First-principles data

- Ba2GaTaO6 [#186], (11-20) slab: DFT (r2SCAN) surface energy 1.13 J/m²
- Zn24Se6S17 [#6]: DFT (r2SCAN) Young's modulus 86 GPa
- MoSi2 [Pnma]: DFT (r2SCAN) shear modulus 159 GPa, Young's modulus 379 GPa; vs measured: MoSi2 (I4/mmm): Young's modulus = 421.69 GPa (293 K); MoSi2 (tetragonal, I4/mmm): shear modulus = 162.9 GPa (298 K, about 95% dense, 5.966 g/cc)
- K2PbSnIBrCl4 [#2]: r²SCAN+rVV10 formation energy -1.53 eV per atom
- cubic double perovskite Ba2CaMoO6: DFT (r2SCAN) density 5.70 g/cm³, energy above competing phases -46 meV/atom, cohesive energy 5.83 eV/atom
- La3Mg3Ni2Zn [#189], (10-10) slab, non-spin-polarized: DFT (r2SCAN) work function 2.55 eV
- TaGe [#198], (110) slab: DFT (r2SCAN) surface energy 1.84 J/m²
- Rb3W2Si2N8 [#115]: DFT (r2SCAN) formation energy -0.79 eV per atom
- Sc8InSe6S6 [#12]: DFT (r2SCAN) elongation of the equilibrium shape 1.14, flatness of the equilibrium shape 1.15, share of the equilibrium shape on its main form of face 35 %, mean surface energy of the equilibrium shape 0.40 J/m², formation energy of a 5 nm particle -1.829 eV per atom
- CaBe2Ge2-type HoIr2Si2: DFT (r2SCAN) elongation of the equilibrium shape 1, flatness of the equilibrium shape 1, share of the equilibrium shape on its main form of face 52 %, mean surface energy of the equilibrium shape 1.78 J/m², formation energy of a 5 nm particle -0.922 eV per atom, sphericity of the equilibrium shape 0.95
- BaSb2O4 [#5]: r²SCANh magnetic moment 0.00 μB per atom
- Sc(SH)S [#160]: DFT (r2SCAN) formation energy -1.38 eV per atom
- Mn2Al3Si [#5]: DFT (r2SCAN) shear modulus 73 GPa, Young's modulus 179 GPa
- Nb5Ge3 [#99]: DFT (r2SCAN) (remark: the magnetic order is undecided) largest atomic moment 0.09 μB, magnetisation 0.02 T, size of the spin polarisation at Fermi level 27 %, lead of parallel spins over the best other order 2 meV per magnetic atom
- NiMnF8 [C2/m]: r²SCAN+rVV10 (remark: the magnetic order is undecided) largest atomic moment 2.23 μB, magnetisation 0.10 T, lead of parallel spins over the best other order -40 meV per magnetic atom
- LiNiSn [#194]: hybrid DFT (HSE06) calculated band gap 0.00 eV